Simulation summary

Calculations on V_O defect in the interface region of a-Al2O3 on a-SiO2 (6.1 Å into the amorphous SiO2 from interface 1, total charge 0, reaction: among the atoms of Si-Si + H2O, a step that breaks O-H and forms Si-H) with r²SCAN+rVV10 (remark: one path at one site in one model; a more direct path may be much lower; may include a change elsewhere in the stack; the start is hardly a minimum; the top is that of the reactants' approach, before the bond breaks; the bond breaks after this top; not checked against measurements) yield an activation energy of the forward reaction of 0.02 eV.
Calculations on an O-vacancy defect near the Al-doped HfO2/SiO2/Si(001) interfaces (0.8 Å into the amorphous SiO2 from interface 2, the first interface of SiO2 with HfO2, total charge 0, reaction: Si-Si + H2O → Si-OH + H-Si) with HSE (remark: one path at one site in one model; an end point may not be fully relaxed; may include a change elsewhere in the stack; not checked against measurements) yield an activation energy of the forward reaction of 1.59 eV, a back-reaction barrier, Eb,rev of 2.84 eV and an energy of reaction (final minus initial state) of -1.25 eV.